Simulation summary

compound, space group, case, theory, result
Cd3HgS4, #38, -0.75% isotropic strain within the (010) plane, r2SCAN, onset of the high-absorption region (α ≥ 10/μm) 2.619 eV; reflectance R at λ = 589 nm 19.57 %; n(589 nm) 2.558; extinction coefficient κ (λ = 589 nm) 0.250; n(193 nm) 2.167; extinction coefficient κ (λ = 193 nm) 1.174
ZnCd3S4, #6, -, r2SCAN, onset of the high-absorption region (α ≥ 10/μm) 3.445 eV; reflectance R at λ = 589 nm 19.00 %; n(589 nm) 2.522; extinction coefficient κ (λ = 589 nm) 0.224; n(193 nm) 2.397; extinction coefficient κ (λ = 193 nm) 1.347
GaAlO3, #36, -, r2SCAN+D3(BJ), onset of the high-absorption region (α ≥ 10/μm) 5.038 eV; reflectance R at λ = 589 nm 9.051 %; n(589 nm) 1.861; extinction coefficient κ (λ = 589 nm) 0.000; n(193 nm) 2.103; extinction coefficient κ (λ = 193 nm) 0.296
Sr3MoO6, #12, -, CAM-B3LYP, onset of the high-absorption region (α ≥ 10/μm) 7.253 eV; reflectance R at λ = 589 nm 9.112 %; n(589 nm) 1.865; extinction coefficient κ (λ = 589 nm) 0.000; n(193 nm) 2.243; extinction coefficient κ (λ = 193 nm) 0.000
CH6N3O4Re, #2, -, HSE06+D3(BJ), onset of the high-absorption region (α ≥ 10/μm) 5.654 eV; reflectance R at λ = 589 nm 8.528 %; n(589 nm) 1.825; extinction coefficient κ (λ = 589 nm) 0.000; n(193 nm) 1.524; extinction coefficient κ (λ = 193 nm) 1.098
YLuN2, #164, at 12 gigapascals, HSE06, onset of the high-absorption region (α ≥ 10/μm) 1.607 eV; reflectance R at λ = 589 nm 28.73 %; n(589 nm) 2.958; n(193 nm) 2.381; extinction coefficient κ (λ = 193 nm) 0.817
HfPtS3Te, P3m1, +4.5% uniaxial strain along [0001], MN15-L, onset of the high-absorption region (α ≥ 10/μm) 1.528 eV; reflectance R at λ = 589 nm 35.23 %; n(589 nm) 3.284; extinction coefficient κ (λ = 589 nm) 1.388; n(193 nm) 2.314; extinction coefficient κ (λ = 193 nm) 1.647
scheelite lutetium vanadate, -, "under uniaxial strain of +3% in the [110] direction, other dimensions fixed", r2SCAN, onset of the high-absorption region (α ≥ 10/μm) 3.389 eV; reflectance R at λ = 589 nm 18.26 %; n(589 nm) 2.492; extinction coefficient κ (λ = 589 nm) 0.000; n(193 nm) 2.175; extinction coefficient κ (λ = 193 nm) 1.365